- monoclinic La3Pt2Si4 (C2/m), neutral Pt vacancy (V_Pt), calculated in a cell of 27 atoms: r2SCAN density of states within about 0.4 eV of the Fermi level 0.556 states/eV per atom
- monoclinic Ti3Co2Pd2As4 (Pm), Pt-on-Pd substitution (Pt_Pd) (10-fold site), 1 out of 6: r2SCAN density of states within about 0.4 eV of the Fermi level 0.633 states/eV per atom
- FePt3Ni2 (Cmmm), neutral Ni vacancy (site 2 of 3), 36-atom cell: HSE12s (remark: doubtful: the cells may be in different spin or electronic states, so their differences needn't come from the stated change) density of states within about 0.4 eV of the Fermi level 0.277 states/eV per atom, spin polarisation near the Fermi level -26.64 %, net spin moment of the cell 43.98 μB, largest spin moment on one atom 3.868 μB
- monoclinic TaV5C6 (C2/m), neutral vanadium vacancy (Vac_V) (site 3 of 3), calculated in a cell of 36 atoms: HSE06 density of states within about 0.4 eV of the Fermi level 0.335 states/eV per atom
- orthorhombic ZrTa3C4 (Pmmm), neutral Ta vacancy (V_Ta) (site 1 of 2), calculated in a cell of 32 atoms: HSE06 (remark: doubtful) density of states within about 0.4 eV of the Fermi level 0.201 states/eV per atom
- tetragonal Ta4W3 (I4/mmm), neutral W vacancy (V_W) (next to 4 Ta and 4 W), calculated in a cell of 35 atoms: PBEsol density of states within about 0.4 eV of the Fermi level 0.891 states/eV per atom
- rhombohedral TaNbV2O6 (R3), Ti-on-vanadium substitution (Ti_V) (site 1 of 2), 1 out of 8: optPBE-vdW density of states within about 0.4 eV of the Fermi level 0.434 states/eV per atom, spin polarisation near the Fermi level -8.58 %, net spin moment of the cell 10.97 μB, largest spin moment on one atom 1.938 μB
- Sc2PtPd (P4/mmm), neutral Pd vacancy, 32-atom cell: r2SCAN density of states within about 0.4 eV of the Fermi level 0.623 states/eV per atom
- cubic ordered Nb3Te0.5Se0.5 (Pm-3): mBEEF density of states within about 0.4 eV of the Fermi level 0.517 states/eV per atom, energy of mixing from Nb3Te and Nb3Se in the Pm-3n structure 17.78 meV/atom
- NiAs-type AlAs (P63/mmc), Cu substituting for Al, 5.56% Cu: MN12-SX density of states within about 0.4 eV of the Fermi level 0.198 states/eV per atom
- monoclinic Sc3TaNb2C6 (C2/m): LDA density of states within about 0.4 eV of the Fermi level 0.175 states/eV per atom
- tetragonal UPS (P4/nmm), As-on-S substitution (As_S), 1 out of 8: LDA density of states within about 0.4 eV of the Fermi level 1.714 states/eV per atom, spin polarisation near the Fermi level 48.19 %, net spin moment of the cell 13.33 μB, largest spin moment on one atom 1.510 μB
- tetragonal TaPd (P4/nmm), Ga-on-Ta substitution (Ga_Ta), 1 out of 16: HSE06 density of states within about 0.4 eV of the Fermi level 0.358 states/eV per atom
- hexagonal V4GeSiN2 (P-6m2), neutral interstitial He (He_i), calculated in a cell of 32 atoms: r2SCAN+SOC density of states within about 0.4 eV of the Fermi level 0.685 states/eV per atom
- tetragonal ZrIr2Ni (P4/mmm): PBEsol density of states within about 0.4 eV of the Fermi level 0.772 states/eV per atom
- WSi5C6 (Pmm2), neutral C vacancy (site 2 of 4), 48-atom cell: GFN1-xTB (tight binding) density of states within about 0.4 eV of the Fermi level 0.176 states/eV per atom
- rhombohedral PbRu2ZrO6 (R3): PBEsol density of states within about 0.4 eV of the Fermi level 0.587 states/eV per atom, spin polarisation near the Fermi level -33.51 %, largest spin moment on one atom 0.637 μB
- Y2Cu3GaGe4 (P-4m2): r2SCAN density of states within about 0.4 eV of the Fermi level 0.199 states/eV per atom
- TiNi4Au (F-43m), neutral Ni vacancy, 24-atom cell: r2SCAN density of states within about 0.4 eV of the Fermi level 0.820 states/eV per atom
- Ti6CuZn (P4/mmm): LDA density of states within about 0.4 eV of the Fermi level 1.384 states/eV per atom
- Lu5Si3 (P63/mcm), neutral Si vacancy, 32-atom cell: HSE06 density of states within about 0.4 eV of the Fermi level 0.448 states/eV per atom
- trigonal Mg3HfCo8 (P3m1), Ir-on-Co substitution (Ir_Co) (site 2 of 4), 1 out of 24: N12 density of states within about 0.4 eV of the Fermi level 1.217 states/eV per atom, spin polarisation near the Fermi level -37.34 %, net spin moment of the cell 21.87 μB, largest spin moment on one atom 1.149 μB
- Cu11Ga3 (Pm), neutral Cu vacancy (site 4 of 6), 28-atom cell: HSE12s density of states within about 0.4 eV of the Fermi level 0.241 states/eV per atom
- ScMnRh2 (Fm-3m), Au substituting for Rh, 1 in 16: r2SCAN density of states within about 0.4 eV of the Fermi level 0.370 states/eV per atom, spin polarisation near the Fermi level 20.08 %, largest spin moment on one atom 4.093 μB
- tetragonal VNi2Zn (P4/mmm), Hg-on-Zn substitution (Hg_Zn), 1 out of 8: AM05 density of states within about 0.4 eV of the Fermi level 0.743 states/eV per atom
- Zr2Cu2P3 (P-1), neutral P-on-Cu antisite (4-fold site), 28-atom cell: HSE06 density of states within about 0.4 eV of the Fermi level 0.255 states/eV per atom
- La4Zn3Si5 (P-6m2): r2SCAN density of states within about 0.4 eV of the Fermi level 0.435 states/eV per atom
- monoclinic Ti2Si3Nb2C7 (Cm), Ta-on-Nb substitution (Ta_Nb) (site 2 of 2), 1 out of 6: r2SCAN density of states within about 0.4 eV of the Fermi level 0.268 states/eV per atom
- orthorhombic Pd4Si (Fdd2), Sn-on-Si substitution (Sn_Si), 1 out of 6: HSEsol density of states within about 0.4 eV of the Fermi level 0.328 states/eV per atom
- orthorhombic molybdenum hemicarbide, Si-on-C substitution (Si_C), 1 out of 8: TPSS density of states within about 0.4 eV of the Fermi level 0.606 states/eV per atom
- cubic Laves phase YCo2: WC density of states within about 0.4 eV of the Fermi level 1.281 states/eV per atom, spin polarisation near the Fermi level -42.37 %, largest spin moment on one atom 0.921 μB
- orthorhombic Ag6Cu (Fmmm): PBEsol density of states within about 0.4 eV of the Fermi level 0.259 states/eV per atom